According to r2SCAN+rVV10, Ti₂SiS₅ [#2] has a density ρ of 3.20 g/cm3, an energy relative to competing phases of 90 meV per atom, a cohesive energy of 4.99 eV/atom and an electronic DOS g(EF) of 0.20 per eV per atom. At the r2SCAN meta-GGA level, NaSr2Mn2As3 [Cmcm] shows a cell volume per atom of 24.4 A^3/atom. According to r2SCAN meta-GGA, Zr₄TaWTc₄C₅ [#99] (remark: with spin-orbit coupling) has an energy relative to competing phases of 42 meV per atom. At the r2SCAN meta-GGA level, the (001) surface of lithium scandate [#141] shows a γ_surf of 0.97 J/m2. According to r2SCAN+U, CaNi₄O₆ (calcium nickel oxide) [#63] has a bulk elastic modulus of 170 GPa. At the r2SCAN+U+rVV10 level, Ti₂SnO₄ (titanium tin oxide) [#51] (remark: the magnetic order is undecided) shows a maximum atomic magnetic moment μ_max of 0.24 μ_B, a μ0M of 0.02 T, an absolute spin polarisation at the Fermi level of 35 % and an energy change from FM to the most stable non-FM ordering of 0.0 meV per magnetic atom. At the diffusion Monte Carlo on cohesion (with LDA's fixed nodes, against r2SCAN) level, Be4N2Se [Fd-3m] shows a change in cohesive energy on going from DFT to diffusion QMC of -0.22 eV/atom. At the r2SCAN meta-GGA level, the (301) surface of intermetallic MnCo₈ [#139] shows a workfunction of 4.87 eV. At the r2SCAN meta-GGA level, WAlCN [#186] shows a total magnetic moment per atom of 0.00 μB/atom. According to LAK, Zn₃Al₂Si₃P₈ [#217] has a shear modulus μ of 59 GPa and a Young's modulus of 144 GPa. According to r2SCAN meta-GGA, intermetallic SrV₃In₅ [#2] has a cell volume per atom of 24.0 A^3/atom. According to r2SCAN meta-GGA, Na3FeSc2Ir2O9 [P-6m2] has an energy change from FM to the most stable non-FM ordering of -328 meV per magnetic atom.